compound; space group; system; method; remark; surface energy per unit area [J m-2]; measured
alpha-zirconium; -; (112̄3)-oriented surface; r²SCAN; -; 1.93; Zr (α (hcp), P63/mmc): mean surface energy 1.9 J/m²
SrMgCoN₂; C2/m, monoclinic; (201̄)-oriented surface; r²SCAN; -; 0.62; -
Heusler Ru₂MnGa; -; (110)-oriented surface; r²SCAN; -; 2.44; -
C₂F₆ (R-116); C2/m, monoclinic; (131)-oriented surface; r2SCAN+rVV10; -; 0.11; -
Ti3Pt2Zn; P-3m1; (11-20) surface; r²SCAN; -; 1.82; -
Hg₂Nb₂O₇ pyrochlore; -; (111)-oriented surface; r²SCAN; may be polar; 1.01; -
BaRhCd; Pnma, orthorhombic; (013)-oriented surface; r²SCAN; -; 0.65; -
δ-gallium(II) selenide; -; (0001)-oriented surface; r2SCAN+rVV10; -; 0.13; -
CaNdAlO₄; Cmcm, orthorhombic; (001)-oriented surface; r2SCAN+rVV10; -; 1.67; -
AcAlO₃; Pm3̄m, cubic; (210)-oriented surface; r²SCAN; -; 1.62; -
LaGaTe₂; Cmcm, orthorhombic; (111)-oriented surface; r2SCAN+rVV10; -; 0.60; -
AgPN₂; I4̄2d, tetragonal; (101)-oriented surface; r2SCAN+rVV10; may be polar; 1.83; -
defect chalcopyrite cadmium gallium telluride; -; (101)-oriented surface; r²SCAN; -; 0.36; -
Sr2CaSn2N2; P21/m; (101) surface; r²SCAN; -; 0.74; -
Na₃LiWO₅; P1̄, triclinic; (011)-oriented surface; r²SCAN; -; 0.62; -
CaCdGe; P6̄2m, hexagonal; (202̄1)-oriented surface; r²SCAN; -; 0.92; -